Simulation summary

β-Si$_3$N$_4$ [P6$_3$/m], (0001) surface, 5.8 Å film | PBE0@PBE | conduction band minimum below the vacuum level: 3.05 eV [expt.: Si3N4 (amorphous): electron affinity 2.1 eV]
ordered Ba$_{0.5}$Sr$_{0.5}$Si$_2$ [I-4m2], (1 0 0) surface, 9.0 Å film | LDA | work function φ: 3.20 eV
alpha-Sn [Fd-3m], (110) surface, 9.4 Å film, hydrogen-capped | PBEsol+D3(BJ) | conduction band minimum below the vacuum level: 4.29 eV
ScGaAl$_6$N$_8$ [P1] | PET-OMAD-S (machine-learned potential) | atomic volume: 11.0 A^3/atom